Crystal & System & Method & Remark & Result \\
\hline
gas-phase DEA reaction SbHBr$_{2}$ + e⁻ → SbHBr⁻ + Br & - & CCSD(T)//ωB97X-D3(BJ) & not checked against measurements & thermochemical threshold at 0 K 0.96 eV \\
(10-10) face of GaN with one F adsorbed on each topmost Ga site and one H on each topmost N site & etch step *NH + HCl(g) → Cl (on 1 Ga) + *NH-H (HCl splitting its H-Cl bond), 0.99 nm² surface cell & r²SCAN+rVV10 & - & N-H distance at the transition state (a bond that the reaction forms) 1.22 Å; chlorine–hydrogen separation in the transition state for the bond that breaks 1.60 Å; lower limit for the imaginary reaction-coordinate frequency of the activated complex 481 cm⁻¹ \\
InGaZnO$_{4}$ in the amorphous phase & Ga atom (bonded to 4 O; 3.98 Å from the defect) at interstitial H (charge -1; as H on metal; nearest metals Zn at 1.7 Å, Ga at 1.7 Å, Ga at 3.1 Å, In at 3.4 Å and In at 3.4 Å) & HSE06 on r²SCAN geometries & such values missed their lab check; a learned potential made the glass; usually not the lowest form at this charge; includes a lasting rearrangement of the glass & quadrupole interaction constant C_Q of the ⁷¹Ga nucleus 11.8 MHz \\
oxidative addition Pt(CH$_{3}$)$_{2}$(g) + N$_{2}$H$_{4}$(g) → Pt(CH$_{3}$)$_{2}$(NH$_{2}$)$_{2}$(g) & - & PW6B95-D3(BJ)//ωB97X-D3(BJ) & the same calculation in ωB97M-V missed its lab check on transition metals' reaction enthalpies & H(products) − H(reactants) at 298 K -104.3 kJ mol⁻¹ \\
HNEtMe adsorbed on α-cristobalite SiO2(101) with 4.9 single silanols per nm² & coverage 0.61 per nm², intact & ωB97M-V//r²SCAN+rVV10 & the same calculation in r2SCAN+rVV10 missed its lab check; at best metastable, as a reacted form is lower in r2SCAN+rVV10 & electronic adsorption energy ΔE$_{ads}$, exothermic negative -0.89 eV \\
clean W(110) & Si atom (in Cl2HSi; bonded to H and 2 Cl, and to 4 W of the surface) of reacted SiHCl3 (split into Cl2HSi (on W) and Cl (on W)), surface concentration Γ = 0.88 nm⁻² & r²SCAN on r²SCAN+rVV10 geometries & other products may be lower & ground-state q$_{Bader}$(Si) 1.35 e; Bader charge of Si with the core hole (hole charge included) 0.44 e; extra electrons in the adsorbate's Bader volumes with the core hole relative to the ground state (overestimate of charge transfer) 1.19 \\
Cu/Ru(0001) (single Cu adatom, 0.25 ML C) & - & PBEsol & the same calculation in r2SCAN+rVV10 missed its lab check on metal adatoms; the added element's arrangement is assumed & adsorption energy referenced to the isolated gas-phase atom (negative if bound) -3.535 eV \\
a-Al$_{2}$O$_{3}$ with a surface OH coverage of 7.2 per nm² & bis(cyclopentadienyl)dihydridomolybdenum adsorbed on a full inhibitor layer of aniline (bound by aniline + OH* → C6H6N* + H2O; 4.5 per nm²), less one molecule per cell,, 1.11 nm² supercell & transition-state theory on optB88-vdW//r²SCAN+rVV10 & not checked against measurements; one patch of a glass that a learned potential made; the slab has a lower form; with estimated vibrations & Arrhenius activation energy for molecular desorption (250 °C) 0.71 eV; log10 of the rate coefficient for molecular desorption in s⁻¹ at 150 °C 8.5; log10 of the rate coefficient for molecular desorption in s⁻¹ at 250 °C 10.2; log10 of the rate coefficient for molecular desorption in s⁻¹ at 350 °C 11.3 \\